Formula, Symmetry, System, Theory, Remark, Electron effective mass [m₀]
trigonal CaSn2Te3, P-3m1, +2% biaxial strain in the (0001) plane, GGA-PBEsol, -, 0.16
tetragonal lithium barium orthosilicate, I-42m, -1% biaxial strain in the (100) plane, r²SCAN+rVV10, -, 0.53
YGeTaO6, P312, -3% biaxial strain in the (0001) plane, LDA, doubtful, 0.71
Na3NbSe2Te2, Fmm2, -, TM, -, 0.91
VS2H, R3m, +1% uniaxial strain along [1-100], HSE06+D3, doubtful, 0.88
rhombohedral SrBi2TiO6, R3, at 3 GPa, SG4, doubtful, 1.62
cubic K2MgPbI6, Fm-3m, -, r²SCAN, -, 0.28
monoclinic Tl4HClBr2, P2/m, -, HSE06, -, 0.25
hexagonal CaBi2HfO6, P-6m2, -, mBEEF, -, 0.71
hexagonal barium aluminate, P6322, -2.4% biaxial strain in the (0001) plane, GGA-PBEsol, -, 0.43
Nb4Ir4Ga2BiSb, I-4, -, r²SCAN, doubtful, 0.27
In2Al4As3P3, P3m1, +0.75% biaxial strain in the (0001) plane, r²SCAN, -, 0.36
triclinic C4H8N10O8, P-1, -, r²SCAN+D3(BJ), doubtful, 4.40
orthorhombic C2Cl2FNS, P212121, +3.6% biaxial strain in the (001) plane, r²SCAN+rVV10, -, 2.66
Y3GaO6, R3, -, GGA-PBEsol, -, 0.45
tetragonal CClN, I4mm, -, BLYP+D3, doubtful: it relaxed to a cell whose proportions differ from the given one's by over 8%, 1.29